{"formula": "Zn2OSe (110)", "sg": "I-42d, tetragonal", "case": "5.4-Å-thick slab", "xc": "DFT-HSE06", "average nearest-neighbour interatomic distance [Å]": 2.033, "vertical distance between the film's topmost and bottommost nuclei [Å]": 4.633, "minimum atomic pair distance r_min [Å]": 1.881}
{"formula": "HgAsP", "sg": "R3m", "case": "(11-20) surface, 20.3 Å film", "xc": "DFT-PBEsol", "average nearest-neighbour interatomic distance [Å]": 2.593, "vertical distance between the film's topmost and bottommost nuclei [Å]": 19.30, "minimum atomic pair distance r_min [Å]": 2.264}
{"formula": "MoSSe", "sg": "Pmma, orthorhombic", "case": "nanosheet, thickness 1 layer", "xc": "HSE06+D3", "average nearest-neighbour interatomic distance [Å]": 2.422, "vertical height h between the lowest and highest atoms [Å]": 3.344, "unit-cell parameter a [Å]": 3.201, "b lattice parameter [Å]": 5.538}
{"formula": "CoNi2Zn", "sg": "I4/mmm", "case": "(100) surface, 7.1 Å film", "xc": "DFT-r2SCAN", "average nearest-neighbour interatomic distance [Å]": 2.440, "vertical distance between the film's topmost and bottommost nuclei [Å]": 5.599, "minimum atomic pair distance r_min [Å]": 2.395}